EV93 run on WVSiGe3 [Amm2] finished: DOS within ~0.2 eV of EF = 0.356 states/eV per atom
DFT (r2SCAN) run on KMgCuS2 [P2/c], +4.5% shear strain between [001] and [010] finished: minimum optical phonon frequency ω_min at the Γ point (imaginary modes negative) = 15.47 cm⁻¹, average ε∞ = 4.012, n∞ (orientational average) = 2.003
DFT-PBEsol run on ScZr3C [Pm-3m] finished: DOS within ~0.2 eV of EF = 0.976 states/eV per atom, Voigt–Reuss–Hill shear modulus = 65.03 GPa, modulus of elasticity (Hill average) = 166.2 GPa, single-crystal elastic constant C11 = 220.0 GPa, single-crystal elastic constant C12 = 77.30 GPa, single-crystal elastic constant C44 = 61.11 GPa
DFT (r2SCAN) run on Ga3AlN3Sb [Cm] finished: smallest first-neighbour distance of antimony = 2.453 Å, maximum distance from Sb to its first-shell neighbors = 2.486 Å
HISS run on Pb5SSe3Te [I4mm] finished: calculated Eg = 0.88 eV
rev-vdW-DF2 run on MoSeTe [R3m], -1.5% biaxial strain in the (0001) plane finished: mean atomic volume = 22.4 Å³/atom
GAM run on TiIr [P4/mmm] (remark: without LO-TO splitting) finished: ω_max(Γ) = 238 cm⁻¹
HSE12s run on Ti2CuSn [P4/mmm] finished: single-crystal elastic constant C13 = 108.4 GPa, single-crystal elastic constant C33 = 177.6 GPa, single-crystal elastic constant C44 = 97.38 GPa, Poisson's ratio (Hill) = 0.303, longitudinal acoustic velocity (polycrystalline average) = 5.242 km s⁻¹, transverse wave speed cT in a polycrystalline solid = 2.786 km s⁻¹